DFT results

Si(100)-(2×1) passivated with one H per dimer atom (two per dimer), etch step (*Si)2(*SiH)SiH + MeOH(g) → (*Si)2(*SiH)Si(OCH3) + H2(g) (MeOH replacing H), surface unit cell of 1.18 nm²
functional: r2SCAN+rVV10
Si-O separation at the saddle point (bond formed in the reaction): 1.87 Å
H-H distance at the transition state (a bond that the reaction forms): 1.16 Å
O-H separation at the saddle point (bond broken in the reaction): 1.12 Å
Si-H separation at the saddle point (bond broken in the reaction): 1.79 Å
lower bound on ν‡, the imaginary frequency at the saddle point: 1075 cm⁻¹

gas-phase ligand exchange Ir(C2H4)2Cp + Al(CH3)3 → Ir(C2H4)2(CH3) + Al(CH3)2Cp
functional: PBE0-D3(BJ)//ωB97X-D3(BJ)
remark: not checked against measurements
ΔH_rxn at 298 K: 144.4 kJ mol⁻¹

a-In–Ga–Zn–O with cation ratio In:Ga:Zn = 2:1:1, Zn atom (neighbours O at 1.94, 2.00 and 2.09 Å; H at 1.54 Å; nearest metal Ga at 3.03 Å; 1.54 Å from the defect) at interstitial H (charge -1; as H on metal; nearest metals Zn at 1.5 Å, Ga at 2.1 Å, In at 2.6 Å, In at 3.2 Å and Ga at 3.5 Å)
functional: r2SCAN
remark: such values missed their lab check; a learned potential made the glass; usually not the lowest form at this charge
electric quadrupole interaction constant C_Q(⁶⁷Zn): 31.1 MHz
EFG asymmetry parameter η: 0.78

first transition state in the aqueous cleavage of the Sn-O bond of Sn(OH)3-OSn(OH)2CH3 (a cluster model of a tin-oxo resist) by HCl, 3 further explicit waters, etchant at 1 mol/L, its parts already together, a path on which the metal first binds the new group; at this point: Sn-Cl forms
functional: B3LYP-D4/C-PCM
distance between the central Sn and the leaving O: 2.227 Å
magnitude of the imaginary vibrational frequency: 67 cm⁻¹
d(Sn–Cl) of the forming bond: 3.415 Å
∠(incoming group···central atom–leaving group): 62 °

bare Ru(0001) slab, reaction HfCp(NMe2)3 → C11H22HfN3* + H* (by C-H scission; HfCp(NMe2)3 = (cyclopentadienyl)tris(dimethylamido)hafnium) at a full inhibitor layer of butylphosphonic acid (bound by BuPO3H2 → PC4H10O3* + ½ H2; 5.7 per nm²), 1.57 nm² surface unit cell
functional: optB88-vdW//r2SCAN+rVV10
remark: not checked against measurements; a surface atom is drawn up, over an unknown barrier; from a constrained structure, not a true saddle; the reference layer relaxed to a lower form
apparent barrier (transition state vs. separated reactants): 7.50 eV
activation barrier relative to the adsorbed state: 8.37 eV
increase in TS energy caused by the inhibitor, relative to the uninhibited surface, each at its best site: 9.67 eV

alpha-quartz SiO2, O interstitial (O(i)), charge 0, C1 symmetry, local vibrational mode: the highest of 2, in a phonon gap
functional: PBEsol at r2SCAN's lattice
remark: its lab check passed, but had no case like this
harmonic wavenumber ν̃: 983 cm⁻¹

the gas-phase dissociative electron attachment e⁻ + WF2Cl2 → WFCl2 + F⁻
functional: ωB97M-V//ωB97X-D3(BJ)
remark: not checked against measurements
0 K thermochemical limit for the reaction: 1.69 eV

gas-phase dipolar dissociation e⁻ + Ga(OAc) → Ga⁺ + OAc⁻ + e⁻
functional: B2GP-PLYP-D3(BJ)//ωB97X-D3(BJ)
remark: not checked against measurements
0 K thermochemical limit for the reaction: 7.50 eV